First-principles data

| Compound | Space group | System | Theory | Exothermicity of the O2 uptake reaction [eV per molecule] | O2 uptake by weight in the first reaction step [%] |
|---|---|---|---|---|---|
| Cs5GdO4 | No. 2 | species: O2 | r²SCAN | 2.43 | 3.6 |
| Pd4P | No. 114 | species: O2 | r²SCAN | 4.53 | 2.9 |
| PuMgNi | No. 63 | species: O2 | r²SCAN | 11.72 | 4.9 |
| CaTm2S4 | No. 74 | species: O2 | r²SCAN | 5.91 | 6.3 |